Computed values

DLPNO-CCSD(T)/CBS//B3LYP-D4 plus ωB97M-V/SMD solvation run on Ge–Si bond cleavage in Ge(SiH₃)(OH)₂-SiH₃ (a cluster model of SiGe) by F⁻ in aqueous solution, no further explicit waters, etchant at 1 mol/L, associative path (remark: this method missed its lab check; with so few waters the separated reactants lie too high, so the etchant seems too reactive; ωB97M-V's barriers for Ge and SiGe are far above those from measured etch rates) finished: Gibbs free energy of activation ΔG‡ at 25 °C for the greatest climb from the reactants or any previously reached minimum = 77.4 kJ mol⁻¹, log10 of the Eyring rate constant per bond (s⁻¹) at 25 °C and 1 M etchant = -0.8
PBE0-D3(BJ)/SMD//B3LYP-D4 run on Ge–Ge bond scission by aqueous HF₂⁻ in GeH(SiH₃)₂-GeH₃ (SiGe cluster model), 3 further explicit waters, etchant at 1 mol/L, direct path with no adduct (remark: this method missed its lab check; ωB97M-V's barriers for Ge and SiGe are far above those from measured etch rates) finished: Gibbs free energy of activation ΔG‡ at 25 °C for the greatest climb from the reactants or any previously reached minimum = 173.0 kJ mol⁻¹, log10 of the Eyring rate constant per bond (s⁻¹) at 25 °C and 1 M etchant = -17.5
ωB97M-V/C-PCM//B3LYP-D4 run on aqueous cleavage of the Si-O bond of Si(CH3)-O at a corner of the cage Si4O6, whose other corners bear H (a cluster model of a low-k organosilicate) by water (helped by H3PO4), 3 further explicit waters, etchant at 1 mol/L, an alternative to the lowest path found, associative path (remark: this method missed its lab check) finished: Gibbs free energy of activation ΔG‡ at 25 °C for the greatest climb from the reactants or any previously reached minimum = 88.4 kJ mol⁻¹
ωB97M-V/C-PCM//B3LYP-D4 run on the aqueous cleavage of the Ge-O bond of Ge(OH)3-OSi(OH)3 (a cluster model of SiGe's oxide) by HF with H3O⁺, 3 further explicit waters, etchant at 1 mol/L, its parts already together, associative path (remark: this method missed its lab check) finished: Gibbs free energy of activation ΔG‡ at 25 °C for the greatest climb from the reactants or any previously reached minimum = 31.8 kJ mol⁻¹, log10 of the Eyring rate constant per bond (s⁻¹) at 25 °C and 1 M preassociated etchant = 7.2
PBE0-D3(BJ)/SMD//B3LYP-D4 run on the aqueous oxidation of the Si-Si bond of SiH(SiH3)2-SiH3 (a cluster model of silicon) by H2O2 with HF, 3 further explicit waters, etchant at 1 mol/L, its parts already together, an alternative to the lowest path found, one-step oxidation (remark: this method missed its lab check) finished: Gibbs free energy of activation ΔG‡ at 25 °C for the greatest climb from the reactants or any previously reached minimum = 116.9 kJ mol⁻¹
ωB97M-V/SMD//B3LYP-D4 run on silicon–hydrogen bond cleavage in SiH₃-H by HF under aqueous conditions, 3 further explicit waters, etchant at 1 mol/L, associative path (remark: this method missed its lab check) finished: Gibbs free energy of activation ΔG‡ at 25 °C for the greatest climb from the reactants or any previously reached minimum = 83.5 kJ mol⁻¹, log10 of the Eyring rate constant per bond (s⁻¹) at 25 °C and 1 M etchant = -1.8, log k_2 (Eyring, per bond, k_2 in M⁻¹ s⁻¹, 25 °C, infinite dilution) = -1.8
LC-ωPBE-D3(BJ)/SMD//B3LYP-D4 run on the aqueous cleavage of the Si-Cl bond of SiH(SiH3)2-Cl (a cluster model of silicon after a halogen's etch) by water, 3 further explicit waters, in pure water, an alternative to the lowest path found, direct path with no adduct (remark: this method missed its lab check) finished: Gibbs free energy of activation ΔG‡ at 25 °C for the greatest climb from the reactants or any previously reached minimum = 34.5 kJ mol⁻¹
LC-ωPBE-D3(BJ)/SMD//B3LYP-D4 run on aqueous Ge-Si oxidation by CH3CO3H (SiGe cluster model: GeH(GeH₃)₂-SiH₃), 3 further explicit waters, etchant at 1 mol/L, one-step oxidation (remark: this method missed its lab check; ωB97M-V's barriers for Ge and SiGe are far above those from measured etch rates) finished: Gibbs free energy of activation ΔG‡ at 25 °C for the greatest climb from the reactants or any previously reached minimum = 126.0 kJ mol⁻¹, log10 of the Eyring rate constant per bond (s⁻¹) at 25 °C and 1 M etchant = -9.3
r2SCAN-D4/SMD//B3LYP-D4 run on breaking of the germanium–germanium bond in GeH₂(GeH₃)-GeH₃ (a molecular model of germanium) by NH₃-assisted reaction with liquid water, 3 further explicit waters, etchant at 1 mol/L, direct path with no adduct (remark: this method missed its lab check; ωB97M-V's barriers for Ge and SiGe are far above those from measured etch rates) finished: Gibbs free energy of activation ΔG‡ at 25 °C for the greatest climb from the reactants or any previously reached minimum = 129.1 kJ mol⁻¹, log10 of the Eyring rate constant per bond (s⁻¹) at 25 °C and 1 M etchant = -9.8
r2SCAN-D4/SMD//B3LYP-D4 run on the aqueous cleavage of the Ge-Ge bond of Ge(GeH3)2F-GeH3 (a cluster model of germanium) by HF2⁻, 3 further explicit waters, etchant at 1 mol/L, associative path (remark: this method missed its lab check; ωB97M-V's barriers for Ge and SiGe are far above those from measured etch rates) finished: Gibbs free energy of activation ΔG‡ at 25 °C for the greatest climb from the reactants or any previously reached minimum = 120.2 kJ mol⁻¹, log10 of the Eyring rate constant per bond (s⁻¹) at 25 °C and 1 M etchant = -8.3
ωB97M-V/C-PCM//B3LYP-D4 run on Ge–H bond-breaking reaction of Ge(GeH₃)₂(SiH₃)–H, a cluster model for SiGe, with OH⁻(aq), 3 further explicit waters, etchant at 1 mol/L, an alternative to the lowest path found, direct path with no adduct (remark: this method missed its lab check; ωB97M-V's barriers for Ge and SiGe are far above those from measured etch rates) finished: Gibbs free energy of activation ΔG‡ at 25 °C for the greatest climb from the reactants or any previously reached minimum = 141.0 kJ mol⁻¹
ωB97M-V/C-PCM//B3LYP-D4 run on Si-O scission by H₃PO₄ (aqueous, HSQ cluster model SiH(OH)₂-OSiH₃), 3 further explicit waters, etchant at 1 mol/L, a second alternative to the lowest path found, associative path (remark: this method missed its lab check) finished: Gibbs free energy of activation ΔG‡ at 25 °C for the greatest climb from the reactants or any previously reached minimum = 73.9 kJ mol⁻¹
ωB97M-V/C-PCM//B3LYP-D4 run on water attack on cluster-modeled SiCN (Si(OH)₃-NHCH₃) with Si-N bond rupture in aqueous solution, 3 further explicit waters, in pure water, an alternative to the lowest path found, associative path (remark: this method missed its lab check; ωB97M-V's Si-N barriers are far below those from measured etch rates) finished: Gibbs free energy of activation ΔG‡ at 25 °C for the greatest climb from the reactants or any previously reached minimum = 50.2 kJ mol⁻¹
DLPNO-CCSD(T)/CBS//B3LYP-D4 plus ωB97M-V/SMD solvation run on the aqueous oxidation of the Si-Si bond of SiH(SiH3)2-SiH3 (a cluster model of silicon) by HO2⁻, 3 further explicit waters, etchant at 1 mol/L, multistep oxidation (remark: this method missed its lab check) finished: Gibbs free energy of activation ΔG‡ at 25 °C for the greatest climb from the reactants or any previously reached minimum = 36.1 kJ mol⁻¹, log10 of the Eyring rate constant per bond (s⁻¹) at 25 °C and 1 M etchant = 6.5
ωB97M-V/SMD//B3LYP-D4 run on Ge–Si bond oxidation by aqueous HO₂⁻ in the Ge(OSiH₃)₃-SiH₃ cluster model of native-oxide-covered SiGe, 3 further explicit waters, etchant at 1 mol/L, an alternative to the lowest path found, multistep oxidation (remark: this method missed its lab check; rough, as a constrained structure stands in for a saddle; the vibrations don't confirm a saddle; ωB97M-V's barriers for Ge and SiGe are far above those from measured etch rates) finished: Gibbs free energy of activation ΔG‡ at 25 °C for the greatest climb from the reactants or any previously reached minimum = 75.9 kJ mol⁻¹
PBE0-D3(BJ)/SMD//B3LYP-D4 run on acid hydrolysis of the Ga–As bond in the GaAs cluster model Ga(OH)₂(H₂O)-AsH₂ by aqueous H₃O⁺, no further explicit waters, etchant at 1 mol/L, hydrolysis (remark: this method missed its lab check; the metal has fewer neighbors than in many solids, so may react far more easily than its film; the metal may hold too few waters; with so few waters the separated reactants lie too high, so the etchant seems too reactive; ωB97M-V's barriers on metals are below measured ones) finished: Gibbs free energy of activation ΔG‡ at 25 °C for the greatest climb from the reactants or any previously reached minimum = 69.5 kJ mol⁻¹, log10 of the Eyring rate constant per bond (s⁻¹) at 25 °C and 1 M etchant = 0.6
ωB97M-V/SMD//B3LYP-D4 run on the aqueous cleavage of the Ti-N bond of Ti(OH)3-NH2 (a cluster model of the oxidised surface of a nitride of Ti) by HF2⁻, 3 further explicit waters, etchant at 1 mol/L, a path on which the metal first binds the new group (remark: this method missed its lab check; the metal has fewer neighbors than in many solids, so may react far more easily than its film; the metal may hold too few waters; ωB97M-V's barriers on metals are below measured ones) finished: Gibbs free energy of activation ΔG‡ at 25 °C for the greatest climb from the reactants or any previously reached minimum = 26.0 kJ mol⁻¹, log10 of the Eyring rate constant per bond (s⁻¹) at 25 °C and 1 M etchant = 8.2
PBE0-D3(BJ)/SMD//B3LYP-D4 run on aqueous cleavage of the In-O bond of [In(OH)3-OSi(OH)3]⁻ (a cluster model of a silicate of In) by F⁻, 3 further explicit waters, etchant at 1 mol/L, an alternative to the lowest path found, a path on which the metal first binds the new group (remark: this method missed its lab check; continuum solvation is poor at so high a charge; the metal has fewer neighbors than in many solids, so may react far more easily than its film; the metal may hold too few waters; ωB97M-V's barriers on metals are below measured ones; forms with a further bridge, which can be much lower, were left out) finished: Gibbs free energy of activation ΔG‡ at 25 °C for the greatest climb from the reactants or any previously reached minimum = 44.0 kJ mol⁻¹
LC-ωPBE-D3(BJ)/SMD//B3LYP-D4 run on the aqueous cleavage of the Ge-Si bond of Ge(SiH3)(OH)2-SiH3 (a cluster model of SiGe) by OH⁻, 3 further explicit waters, etchant at 1 mol/L, associative path (remark: this method missed its lab check; ωB97M-V's barriers for Ge and SiGe are far above those from measured etch rates) finished: Gibbs free energy of activation ΔG‡ at 25 °C for the greatest climb from the reactants or any previously reached minimum = 89.6 kJ mol⁻¹, log10 of the Eyring rate constant per bond (s⁻¹) at 25 °C and 1 M etchant = -2.9
PBE0-D3(BJ)/SMD//B3LYP-D4 run on the aqueous cleavage of the Si-O bond of SiF3-OSi(OH)3 (a cluster model of SiO2) by HF with H3O⁺, 3 further explicit waters, etchant at 1 mol/L, its parts already together, associative path (remark: this method missed its lab check) finished: Gibbs free energy of activation ΔG‡ at 25 °C for the greatest climb from the reactants or any previously reached minimum = 47.1 kJ mol⁻¹, log10 of the Eyring rate constant per bond (s⁻¹) at 25 °C and 1 M preassociated etchant = 4.5
ωB97M-V/SMD//B3LYP-D4 run on HF-induced splitting of the Si–N bond in a water-solvated silicon nitride cluster (Si(NH₂)₂F-NHSiH₃), 3 further explicit waters, etchant at 1 mol/L, associative path (remark: this method missed its lab check; probably overstates the barrier, as another protonated group would leave first; another path, with a much lower barrier, may be taken instead; ωB97M-V's Si-N barriers are far below those from measured etch rates) finished: Gibbs free energy of activation ΔG‡ at 25 °C for the greatest climb from the reactants or any previously reached minimum = 55.7 kJ mol⁻¹, log10 of the Eyring rate constant per bond (s⁻¹) at 25 °C and 1 M etchant = 3.0
PBE0-D3(BJ)/SMD//B3LYP-D4 run on the aqueous cleavage of the Sn-O bond of Sn(OH)3-OSi(OH)3 (a cluster model of a silicate of Sn) by HF with H3O⁺, 3 further explicit waters, etchant at 1 mol/L, its parts already together, a path on which the metal first binds the new group (remark: this method missed its lab check; the metal has fewer neighbors than in many solids, so may react far more easily than its film; the metal may hold too few waters; ωB97M-V's barriers on metals are below measured ones; forms with a further bridge, which can be much lower, were left out) finished: Gibbs free energy of activation ΔG‡ at 25 °C for the greatest climb from the reactants or any previously reached minimum = 60.8 kJ mol⁻¹, log10 of the Eyring rate constant per bond (s⁻¹) at 25 °C and 1 M preassociated etchant = 2.1
ωB97M-V/SMD//B3LYP-D4 run on the aqueous cleavage of the Ge-O bond of GeF3-OGe(OH)3 (a cluster model of GeO2) by H2O2 (keeping its O-O bond), 3 further explicit waters, etchant at 1 mol/L, associative path (remark: this method missed its lab check) finished: Gibbs free energy of activation ΔG‡ at 25 °C for the greatest climb from the reactants or any previously reached minimum = 43.4 kJ mol⁻¹, log10 of the Eyring rate constant per bond (s⁻¹) at 25 °C and 1 M etchant = 5.2
DLPNO-CCSD(T)/CBS//B3LYP-D4 plus ωB97M-V/SMD solvation run on silicon–fluorine bond scission in Si(OH)₃-F on reaction with OH⁻ under aqueous conditions, 3 further explicit waters, etchant at 1 mol/L, associative path (remark: this method missed its lab check) finished: Gibbs free energy of activation ΔG‡ at 25 °C for the greatest climb from the reactants or any previously reached minimum = 53.1 kJ mol⁻¹, log10 of the Eyring rate constant per bond (s⁻¹) at 25 °C and 1 M etchant = 3.5